First-principles data

The mean spectrum of 8 random O atoms in In-Ga-Zn oxide (amorphous, 1:3:2 metal atomic ratio) (defect-free, melt-quenched sample 5, broadened by 1 eV, energy scale aligned to the experimental peak of ZnO) was studied in r²SCAN with a full core hole (remark: such values missed their lab check; a learned potential made the glass), where its O K-edge absorption threshold (taken at a cross-section of 0.25 Mb) equals 532.25 eV, its centre of gravity of the oxygen K-edge X-ray absorption spectrum over 528–548 eV equals 538.65 eV, its O K-edge XAS peak position (1st of 2 peaks) equals 534.5 eV and its O K-edge absorption peak energy (2nd of 2 peaks) equals 537.1 eV.

Within LAK with a full core hole on r²SCAN geometries, an O atom (of a hydroxyl; neighbours Ga at 1.93 Å (which has 4 O), In at 2.36 Å (6 O), Zn at 2.44 Å (5 O); H at 0.967 Å; 0.97 Å from the defect) at interstitial H (charge +1; as a hydroxyl; nearest metals Ga at 2.5 Å, Zn at 2.7 Å, In at 2.9 Å, Ga at 3.0 Å and In at 3.0 Å) in underdense amorphous InGaZnO$_{4}$ of density 5.24 g/cm³ (spectral broadening 1 eV, measured ZnO peak used as the energy calibration standard) (remark: such values missed their lab check; a learned potential made the glass) is found to have an O K-edge absorption threshold (taken at a cross-section of 0.25 Mb) of 533.01 eV, a centre of gravity of the oxygen K-edge X-ray absorption spectrum over 528–548 eV of 539.07 eV, an O K-edge XAS peak position (1st of 3 peaks) of 534.5 eV, an O K-edge absorption peak energy (2nd of 3 peaks) of 539.5 eV and an O K-edge absorption peak energy (3rd of 3 peaks) of 545.5 eV.

An O atom (neighbours Ga at 1.84 Å (which has 4 O), Ga at 1.87 Å (4 O), Ga at 1.95 Å (5 O)) in amorphous Ga-Zn oxide (Ga:Zn = 2:1) (defect-free, quenched sample 4, 1 eV broadening, energy scale calibrated to ZnO's measured peak) was studied in r²SCAN with half a core hole (remark: such values missed their lab check; a learned potential made the glass), where its O K-edge absorption threshold (taken at a cross-section of 0.25 Mb) equals 533.10 eV, its centre of gravity of the oxygen K-edge X-ray absorption spectrum over 528–548 eV equals 539.48 eV, its O K-edge XAS peak position (1st of 4 peaks) equals 534.7 eV, its O K-edge absorption peak energy (2nd of 4 peaks) equals 536.5 eV, its O K-edge absorption peak energy (3rd of 4 peaks) equals 539.8 eV and its O K-edge XAS peak position (4th of 4 peaks) equals 544.5 eV.

An O atom (neighbours Zn at 1.97 Å (which has 4 O), In at 2.10 Å (5 O), In at 2.13 Å (6 O), Zn at 2.19 Å (5 O)) in amorphous In-Ga-Zn oxide (In:Ga:Zn = 2:1:3) (defect-free, quenched sample 6, 1 eV broadening, energy scale calibrated to ZnO's measured peak) was studied in r²SCAN with a full core hole (remark: such values missed their lab check; a learned potential made the glass), where its O K-edge absorption threshold (taken at a cross-section of 0.25 Mb) equals 532.01 eV, its centre of gravity of the oxygen K-edge X-ray absorption spectrum over 528–548 eV equals 538.26 eV, its O K-edge XAS peak position (1st of 2 peaks) equals 534.5 eV and its O K-edge absorption peak energy (2nd of 2 peaks) equals 545.2 eV.

Within LAK with a full core hole on r²SCAN geometries, an O atom (of a hydroxyl; neighbours Ga at 1.90 Å (which has 5 O), In at 2.08 Å (5 O); H at 0.987 Å; 0.99 Å from the defect) at interstitial H (charge +1; as a hydroxyl; nearest metals Ga at 2.5 Å, In at 2.7 Å, In at 2.8 Å, Ga at 3.1 Å and In at 3.1 Å) in amorphous indium-gallium oxide (2:1 In:Ga) (spectral broadening 1 eV, measured ZnO peak used as the energy calibration standard) (remark: such values missed their lab check; a learned potential made the glass; includes a lasting rearrangement of the glass) is found to have an O K-edge absorption threshold (taken at a cross-section of 0.25 Mb) of 533.68 eV, a centre of gravity of the oxygen K-edge X-ray absorption spectrum over 528–548 eV of 539.53 eV, an O K-edge XAS peak position (1st of 2 peaks) of 536.3 eV and an O K-edge absorption peak energy (2nd of 2 peaks) of 539.0 eV.

Within r²SCAN with a full core hole, an O atom (neighbours Ga at 1.79 Å (which has 4 O), Zn at 1.93 Å (4 O), Zn at 1.95 Å (5 O)) in amorphous In-Ga-Zn oxide (In:Ga:Zn = 1:4:1) (defect-free, quenched sample 7, 1 eV broadening, energy scale calibrated to ZnO's measured peak) (remark: such values missed their lab check; a learned potential made the glass) is found to have an O K-edge absorption threshold (taken at a cross-section of 0.25 Mb) of 532.18 eV, a centre of gravity of the oxygen K-edge X-ray absorption spectrum over 528–548 eV of 538.91 eV, an O K-edge XAS peak position (1st of 4 peaks) of 536.8 eV, an O K-edge absorption peak energy (2nd of 4 peaks) of 538.8 eV, an O K-edge absorption peak energy (3rd of 4 peaks) of 542.2 eV and an O K-edge XAS peak position (4th of 4 peaks) of 545.5 eV.

Within r²SCAN with half a core hole, an O atom (neighbours Zn at 1.95 Å (which has 4 O), Zn at 1.96 Å (4 O), Zn at 1.98 Å (4 O), Zn at 2.04 Å (4 O)) in amorphous In-Zn oxide (In:Zn = 1:5) (defect-free, quenched sample 1, 1 eV broadening, energy scale calibrated to ZnO's measured peak) (remark: such values missed their lab check; a learned potential made the glass) is found to have an O K-edge absorption threshold (taken at a cross-section of 0.25 Mb) of 532.04 eV, a centre of gravity of the oxygen K-edge X-ray absorption spectrum over 528–548 eV of 538.72 eV, an O K-edge XAS peak position (1st of 2 peaks) of 535.0 eV and an O K-edge absorption peak energy (2nd of 2 peaks) of 544.2 eV.

An O atom (neighbours Ga at 1.89 Å (which has 4 O), Zn at 1.95 Å (4 O), Ga at 1.95 Å (5 O); 2.87 Å from the defect) at an O vacancy (charge +2; the missing O was bonded to 1 In, 1 Ga and 2 Zn; nearest metals Zn at 2.6 Å, Zn at 2.9 Å, Ga at 3.1 Å, In at 3.1 Å and In at 3.4 Å) in In-Ga-Zn oxide (amorphous, 3:1:2 metal atomic ratio) (spectral broadening 1 eV, measured ZnO peak used as the energy calibration standard) was studied in LAK with a full core hole on r²SCAN geometries (remark: such values missed their lab check; a learned potential made the glass; includes a lasting rearrangement of the glass), where its O K-edge absorption threshold (taken at a cross-section of 0.25 Mb) equals 532.23 eV, its centre of gravity of the oxygen K-edge X-ray absorption spectrum over 528–548 eV equals 538.47 eV, its O K-edge XAS peak position (1st of 3 peaks) equals 534.7 eV, its O K-edge absorption peak energy (2nd of 3 peaks) equals 537.6 eV and its O K-edge absorption peak energy (3rd of 3 peaks) equals 541.1 eV.